AlAsBiIn (Pmm2, No. 25) was studied in DFT (LDA), where its volume equals 29.2 Å³ per atom. CsF6RbTe (P3, No. 143) ((0001)-plane biaxial strain: +1%, cell clamped out of plane) was studied in DFT (PBEsol), where its energy relative to the unstrained cell equals 0.609 meV/atom and its mean in-plane stress, positive in tension equals 0.513 GPa. Within r2SCAN+D3(BJ)-ATM+SOC, HgTa8 (I4/mmm, No. 139) is found to have a density of states within about 0.2 eV of the Fermi level of 0.747 states/eV per atom. Within PET-OMat-S (machine-learned potential), AuCuHf (P4/nmm, No. 129) (remark: without LO-TO splitting) is found to have a highest zone-center phonon of 192 cm⁻¹. Ge3MoSiW (Cm, No. 8) was studied in hybrid DFT (HSE06), where its formation energy equals -0.15 eV per atom. Within DFT (r2SCAN), CdMg4S6Zn (C2/m, No. 12) (at 20 gigapascals) is found to have a longest distance from Zn to its first shell of neighbours of 2.449 Å and a change in volume of -15.66 %. Mg2ScWS5O (P1) was studied in DFT (r2SCAN), where its density of states within about 0.4 eV of the Fermi level equals 0.292 states/eV per atom, its highest zone-centre vibration of the computed cell equals 622.8 cm⁻¹ and its energy of mixing from Mg2ScWO6 and Mg2ScWS6 in the R3 structure equals 54.60 meV/atom. Within PBEsol+D3(BJ), Au2Cs3P2Rb (Pm, No. 6) is found to have a calculated band gap of 0.56 eV. InGa2P3 (I-4m2) (at 4 GPa) was studied in DFT (r2SCAN) (remark: without LO-TO splitting), where its highest zone-center phonon equals 383 cm⁻¹. ordered YSi0.5Ge0.5 (Amm2, No. 38) was studied in PET-OMat-S (machine-learned potential), where its volume equals 22.3 Å³ per atom. AgGa2LiS4 (I-4, No. 82) (at the lattice parameters of LiAgGa2Se4) was studied in DFT (PBEsol), where its static dielectric constant equals 10.8. BHfRh3 (Pm-3m, No. 221) was studied in hybrid DFT (HSE06), where its calculated band gap equals 0.00 eV.